Computed values

| Compound | System | Theory | Remark | Result |
|---|---|---|---|---|
| p(2×2)-O/Ir(111) (0.25 ML, fcc hollow) | Cl atom (in Cl3Si; bonded to Si; one of 2 alike) of reacted Si2Cl6 (split into Cl2Si (on Ir and O), Cl3OSi (with O from the slab, on Ir) and Cl (on Ir)), adsorbate coverage of 0.98 per nm² | r²SCAN+rVV10 | other products may be lower | interatomic distance between bonded Cl and Si atoms 2.01 Å; perpendicular height above the outermost heavy atom of the adsorbate-free substrate 4.3 Å |
| gas-phase reaction Si(SiMe3)(NMe2)3 → Si(NMe2)3 + SiMe3 | - | a collision-limit estimate on ωB97M(2)//PBE0-D3(BJ) | not checked against measurements | log10 of the upper-bound first-order rate constant (s⁻¹) in the high-pressure limit at 200 °C -16.3; log10 of the upper-bound first-order rate constant (s⁻¹) in the high-pressure limit at 300 °C -9.9; log10 of the upper-bound first-order rate constant (s⁻¹) in the high-pressure limit at 400 °C -5.5 |